Computed values

amorphous MgAl2O4, reaction Mg-O + H2O → Mg-OH + H-O of one molecule with one Mg-O bond, at one 2.08 Å bond picked as typical, with the attacked Mg bonded to 5 O, and the leaving O to 1 Al and 3 Mg at angles of 89°, 109° and 128° to the bond
functional: rev-vdW-DF2 on r2SCAN+rVV10 geometries
remark: barely checked against measurements; a learned potential made the glass; other bonds change too; probably about 0.2 eV too low, to judge by coupled cluster on molecules; the search is unsure in glasses with a metal
transition-state energy (relative to the free gas and the empty glass): 1.50 eV

bare Cu(111), reaction Hf(NO3)4 → HfN4O12* (with its ring open) at a full inhibitor layer of acetylacetone (enol) (bound by Hacac → C5H7O2* + ½ H2; 2.7 per nm²), 1.48 nm² cell
functional: rev-vdW-DF2//r2SCAN+rVV10
remark: not checked against measurements; the inhibitors move aside, over an unknown barrier
transition-state energy (relative to the separated reactants): -1.06 eV
activation barrier (from the adsorbed state): 0.11 eV
reaction energy (from the separated reactants to the adsorbed products): -2.45 eV

a-SiO2 slab with 4.1 surface OH per nm², reaction O-H* + SiH3Cl → O-SiH3* + HCl, 1.45 nm² cell
functional: HSE06-D3(BJ)//r2SCAN+rVV10
remark: r2SCAN+rVV10 missed its lab check on barriers; one patch of a glass that a learned potential made; the reference surface relaxed to a lower form; the slab has a lower form
transition-state energy (relative to the separated reactants): 0.44 eV

TiN(100) (clean surface), reaction C4H9S* + H2O → BuSH + OH* at a full inhibitor layer of butanethiol (bound by BuSH → C4H9S* + ½ H2; 5.6 per nm²), 1.78 nm² cell
functional: RPBE//r2SCAN+rVV10
remark: r2SCAN+rVV10 missed its lab check on layers' densities and losses
transition-state energy (relative to the separated reactants): 0.38 eV
reaction energy (from the separated reactants to the adsorbed products): 0.19 eV
reaction energy (from the separated reactants to the separated products): -1.48 eV
reaction energy (from the separated reactants to the separated products, with the surface annealed): -1.67 eV
desorption energy of the gaseous product: -1.67 eV